DFT (PBEsol) predicts that Ni [Fm-3m] (in shear on (001) along [110], other stresses relaxed) (remark: past the first instability in PBEsol) has a deformation energy (17.5% strain in shear) of 123.6 meV per atom, a deformation energy (21% strain in shear) of 165.9 meV per atom, a deformation energy (24.5% strain in shear) of 208.8 meV per atom and a deformation energy (28% strain in shear) of 250.4 meV per atom.
optB86b-vdW on r2SCAN geometries predicts that vacancy-mediated Sb diffusion in hexagonal Ti₂AlC [P6₃/mmc] (on Al's site, paired with a vacancy of Al) (remark: not checked against measurements; activation energies built on it missed their lab check) has a migration barrier within the (001) plane of 0.84 eV and a maximum saddle-point energy of the dopant-moving jumps, with the lowest dopant–vacancy pair as zero of 0.77 eV.
DFT (r2SCAN) predicts that an interfacial Si dangling bond with two Si and one Ge neighbours at HfO₂/SiO₂ on Si₀.₇₅Ge₀.₂₅(001) coherently strained to Si (0.4 Å into the Si0.75Ge0.25 from interface 1, the upper (001) face of Si0.75Ge0.25 against SiO2, total charge 0, reaction: Si• + HCl → Si-Cl + H) (remark: one path at one site in one model; the released atom ends up bonded, not free; an end point may not be fully relaxed; only H's modes are counted, with one too many at the saddle; not checked against measurements) has a zero-point energy of the transition state minus that of the reactant state, with hydrogen of -0.104 eV, a change in forward barrier height due to zero-point energy, deuterated of -0.073 eV, a ΔZPE of the reverse barrier with hydrogen of -0.068 eV, a ΔE_ZPE,rev (D) of -0.048 eV, a zero-point energy contribution to ΔE of reaction, with hydrogen of -0.036 eV and a ZPE correction to ΔE_rxn with D in place of H of -0.025 eV.
r2SCAN+rVV10 on rev-vdW-DF2 geometries gives an ordered monolayer of the sulfonic acid C12H26O3S (R-SO3H → RSO3* + ½ H2, R = dodecyl) on bare (110)-oriented RuAl surface (3.99 molecules per nm², 1 per cell) (remark: not checked against measurements; r2SCAN+rVV10's magnetism here may be an artefact) a reaction energy per molecule relative to the uncoated surface and gas-phase molecules (negative = favorable) of -2.65 eV and a substrate work function before coating of 4.81 eV.
r2SCAN on r2SCAN+rVV10 geometries predicts that a Ti atom (in Cl3Ti; bonded to 3 Cl, and to S of the surface) of the adsorbed product of the step S-H* + TiCl4 → S-TiCl3* + HCl on (SH + H)/Ge(100)-(2×1) (one pair per dimer, all SH on one side of the row) (coverage 0.78 per nm²) (remark: the product may have lower forms) has a Ti Bader charge (ground state) of 1.91 e.
rev-vdW-DF2 gives an ordered monolayer of the alcohol C10H5F17O (R-OH → RO* + H*, R = 1H,1H,2H,2H-perfluorodecyl, H* on a surface anion) on bare tetragonal SrTiO3(001), SrO-ended (3.3 molecules per nm², 1 per cell) (remark: this kind of calculation missed its lab check) a monolayer thickness (top atom of the uncoated surface to top atom of the molecules, excluding H) of 12.8 Å.
ωB97M-V/SMD//B3LYP-D4 gives the aqueous cleavage of the In-O bond of In(OH)2(H2O)-OSn(OH)3 (a cluster model of an oxide of In, Ga, Zn or Sn, such as IGZO or ITO) by HF2⁻ (3 further explicit waters, etchant at 1 mol/L, a path on which the metal first binds the new group) (remark: this method missed its lab check; includes the metal's uptake of water; the metal may hold too few waters; forms with a further bridge, which can be much lower, were left out) a Gibbs free energy of association of the separated reactants into the reactant complex at 25 °C of -92.3 kJ mol⁻¹, a Gibbs free energy of the first transition state (In-F bond formation and H transfer) relative to the separated reactants at 25 °C of -76.9 kJ mol⁻¹, a Gibbs free energy at 25 °C of intermediate Int1 (after the metal binds a new ligand other than water, before bond cleavage) referenced to the infinitely separated reactants of -121.3 kJ mol⁻¹, a G(TS2) − G(separated reactants), In–F forming, In–O breaking, 25 °C of -92.2 kJ mol⁻¹, a ΔG of the second intermediate vs. separated reactants (bond intact, new ligand other than H2O on the metal, 25 °C) of -147.6 kJ mol⁻¹ and a TS3 free energy vs. free reactants (In-O bond rupture, 25 °C) of -93.9 kJ mol⁻¹.
hybrid DFT (HSE06) gives Li on Mg's site next to a vacancy of Mg in MgO [Fm-3m] (charge 0, spin 1/2, about C2v symmetry, nucleus: Mg with 6 O at 2.02 to 2.32 Å, 2.32 Å from the atom with the most spin, mean of 4 alike) (remark: the isotropic part lacks core polarization) a principal value of A(²⁵Mg) with the lowest magnitude of 0.21 MHz, a principal value of A(²⁵Mg) with the second-largest magnitude of 0.75 MHz and a largest-magnitude ²⁵Mg A-tensor eigenvalue of 0.76 MHz.
r2SCAN+rVV10 predicts that O diffusion along the coincidence interface of Ru(0001) with two sheets of graphene (matched at 13:16 surface cells, rotated by 13.9°, graphene strained by -1% and -1%) (remark: the same calculation in r2SCAN missed its lab check; an idealized interface) has a segregation energy from the Ru lattice interior, most stable bulk site as reference (negative = stable segregation) of -2.90 eV.
binary-encounter-Bethe (BEB) theory on G0W0 levels//ωB97X-D3(BJ) predicts that gaseous GeH2Et (name: ethyldihydridogermanium) (remark: not checked against measurements) has a σ_ion (total, electron impact, 10 eV) of 0.303 Å², a σ_ion (total, electron impact, 12 eV) of 0.756 Å², a σ_ion (total, electron impact, 15 eV) of 2.12 Å², a σ_ion (total, electron impact, 20 eV) of 4.73 Å², a σ_ion (total, electron impact, 30 eV) of 8.24 Å² and a σ_ion (total, electron impact, 50 eV) of 10.6 Å².
r2SCAN with HSE06 band edges predicts that Nᵢ in tetragonal Zn₂SnO₄ (zinc orthostannate) [P4₁22] (remark: a lower state may be missing; a charge may not be stable; the host's gap may be too narrow) has an acceptor ionization energy (0/-1) of 3.22 eV and a charge-state transition level (0/-1) under the CBM of 0.05 eV.
DFT (r2SCAN) predicts that a Ga atom (bonded to 4 O; 2.86 Å from the defect) at an O vacancy holding one H (charge -1; as H on metal; the missing O was bonded to 2 In and 2 Ga; nearest metals In at 1.6 Å, In at 2.1 Å, Ga at 2.2 Å, Ga at 2.3 Å and Zn at 3.4 Å) in amorphous multicomponent oxide with In, Ga and Zn cations in a mole ratio of 2:3:1 (remark: such values missed their lab check; a learned potential made the glass; metals trap two of the electrons, and in HSE06 such forms are almost never as stable as charge +1; the sign means little, as η is near 1) has a ⁷¹Ga C_Q of -14.8 MHz and a quadrupolar asymmetry parameter ηQ of 0.98.
PBEsol on HSE06 geometries predicts that P_In–v_In in InP (indium phosphide) (charge 0, spin 1/2, about Cs symmetry, nucleus: P with 4 In at 2.56 to 2.58 Å, 4.07 Å from the atom with the most spin, mean of 2 alike) (remark: a lower, rearranged state exists) has a net spin within the atom's Voronoi cell of 0.046 electrons.
harmonic transition-state theory on rev-vdW-DF2 gives the elementary step SiH₃CH₃* → SiH₂CH₃* + H* on the Si termination of TaSi₂(101̄2) at 17.7 nm⁻² Ta precoverage (1.53 nm² cell) (remark: this method missed its lab check on clean surfaces' barriers; the layer has a lower arrangement that the search missed; further bonds break past the saddle) a log10 of the reactive sticking coefficient at 300 °C of 0.0.
HSE06 on r2SCAN geometries gives an O atom (bonded to 3 In; to 4 In without the defect; 3.60 Å from the defect) at an O vacancy with one H 2.8 Å away (charge -1; as H on metal; the missing O was bonded to 4 In; the metals nearest to the vacant site are In at 1.8 Å, In at 2.1 Å, In at 2.1 Å, In at 2.6 Å and In at 3.7 Å) in amorphous In2O3 (remark: such values missed their lab check; a learned potential made the glass; it may ionize in a larger cell; metals trap two of the electrons, and in HSE06 such forms are almost never as stable as charge +1) an oxygen-17 quadrupolar coupling C_Q of 5.51 MHz.
r2SCAN on HSE06 geometries predicts that In_Hf–La_Hf in monoclinic hafnium oxide (charge -1, spin 1/2, about C1 symmetry, nucleus: O with 1 Hf at 2.06 Å, 1 In at 2.08 Å, 1 O at 2.12 Å and 1 La at 2.35 Å, 2.12 Å from the atom with the most spin) (remark: this charge is never the stable one; in a test radical the isotropic part was over 25% off the all-electron value) has an isotropic hyperfine parameter a for ¹⁷O of -80.6 MHz and an anisotropic part b of the ¹⁷O hyperfine interaction (A∥ = a_iso + 2b) of -73.8 MHz.
hybrid DFT (HSE06) predicts that Ga_Al–Zn_Al in AlN (aluminum nitride) (charge 0, spin 1/2, about Cs symmetry, nucleus: N with 3 Al at 1.90 Å and 1 Zn at 2.21 Å, with the most spin) has an isotropic ¹⁴N hfcc of 18.1 MHz, an axial part b of the ¹⁴N hyperfine interaction (A∥ = a_iso + 2b) of 29.2 MHz, a quadrupolar coupling constant CQ for nitrogen-14 of 5.27 MHz, an electric field gradient asymmetry parameter of 0.01, a net spin within the atom's Voronoi cell of 0.607 electrons and a site-projected net spin of s character (PAW sphere) of 0.014 electrons.
HISS gives V_O–N complex near the a-SiO₂/a-InGaZnO₄ interface, model 2 (0.5 Å into the amorphous InGaZnO4 from interface 1) (remark: one site in one model; one charge is only metastable; includes a wider rearrangement of the stack; an unsure charge correction; the same calculation in HSE06 missed its lab check) an ε(+4/+3) − E_VBM, a-InGaZnO₄ of 4.74 eV.
r2SCAN ΔSCF on r2SCAN+rVV10 geometries predicts that a surface Ga atom (bonded to 3 O, and to N of the adsorbate; 1.2 Å below the adsorbate-free surface's top heavy atom) beside the adsorbed product of the step O-Ti(NMe2)3* + H2O → O-Ti(NMe2)2(OH)* + HNMe2 (earlier: Ti(NMe2)4 binds at O-H and loses NMe2 as HNMe2) on amorphous InGaZnO4 with 6.9 OH per nm² (coverage 0.86 per nm²) (remark: its lab check passed, but had no case like this; one small patch, and a learned potential made the glass; the surface is metastable, as it has a lower form; the product may have lower forms) has a Ga 2p3/2 CLS relative to the substrate component of 0.27 eV, a Ga 2p3/2 initial-state shift vs. the substrate line of 0.12 eV and a final-state component of the Ga 2p3/2 CLS (referenced to the substrate line) of 0.15 eV.
ωB97M-V/SMD//B3LYP-D4 gives the first intermediate in the aqueous cleavage of the Si-N bond of Si(NH2)3-N(SiH3)2 (a cluster model of silicon nitride) by water (helped by acetic acid) (3 further explicit waters, etchant at 1 mol/L, associative path; at this point: adduct) a Wiberg bond order (WBO) of the silicon–nitrogen bond to the leaving group of 0.68, an intrinsic atomic orbital (IAO) charge on the Si center of 1.70 e, an IAO charge on the leaving N of -1.33 e and a Si–O Wiberg index for the newly created bond of 0.43.
DFT (r2SCAN) predicts that an O atom (bonded to 4 Zn; 2.87 Å from the defect) at an O vacancy (charge 0; the missing O was bonded to 4 Zn; nearest metals Zn at 1.6 Å, Zn at 1.7 Å, Zn at 1.7 Å, Zn at 2.0 Å and Zn at 3.1 Å) in amorphous Ga-Zn mixed oxide with a molar Ga-to-Zn ratio of 1:5 (remark: such values missed their lab check; a learned potential made the glass) has an oxygen-17 quadrupolar coupling C_Q of 2.64 MHz and a quadrupolar asymmetry parameter ηQ of 0.15.
HSE06 on r2SCAN geometries gives a Zn atom (bonded to 5 O; 3.87 Å from the defect) at an O vacancy holding two H (charge 0; as two H on metals; the missing O was bonded to 2 In and 2 Zn; nearest metals In at 2.0 Å, Zn at 2.1 Å, Zn at 2.2 Å, In at 2.9 Å and Ga at 3.1 Å) in amorphous multicomponent oxide with In, Ga and Zn cations in a mole ratio of 1:1:4 (remark: such values missed their lab check; a learned potential made the glass; the sign means little, as η is near 1) a ⁶⁷Zn quadrupole coupling C_Q (eQV_zz/h) of -29.5 MHz.
PW6B95-D3(BJ)//ωB97X-D3(BJ) predicts that an intermediate of the gas-phase reaction Ru(cyclo[CHCHCHCHN])(EtCp) + Si(CH3)(OSiH3)3 → Ru(cyclo[CHCHCHCHN])(CH3) + Si(OSiH3)3(cyclo[C(CH2CH3)CHCHCHCH]) (singlet, whose only reacting bonds are the old Ru-C and the new Ru-C; second reactant: a molecular model of a methyl; surface modeled: a low-k organosilicate) (remark: not checked against measurements) has a H − H(separated reactants) at 298 K of 185.7 kJ mol⁻¹.
DFT (r2SCAN) gives Y migration by the vacancy mechanism in Ta [Im-3m] (on Ta's site, paired with a vacancy of Ta) a Bader atomic charge of yttrium in the transition-state configuration of 1.24 e, a magnetic moment of Y at the transition state of 0 μ_B, a saddle-point relaxation volume of 1.0 Å³ and a minimum Y-Ta distance at the transition state of 2.91 Å.